{"compound": "FeLa2LiO6", "space_group": "R-3", "method": "DFT-r2SCAN", "calculated E_g^dir [eV]": 1.50}
{"compound": "TlAu(NO2)2", "space_group": "P-1", "method": "G₀W₀@r2SCAN (with r2SCAN's spin-orbit coupling added)", "smallest direct bandgap in single-shot GW (G₀W₀) with spin–orbit effects [eV]": 2.99, "calculated E_g,dir − E_g (G0W0+SOC) [eV]": 0.04}
{"compound": "CaCoRh2Si2", "space_group": "Cmmm", "method": "DFT-r2SCAN", "energy above the lowest-energy combination of other phases [meV/atom]": 98}
{"compound": "Fe2Na3O5", "space_group": "P1", "method": "r2SCAN+U", "density ρ [g/cc]": 4.01}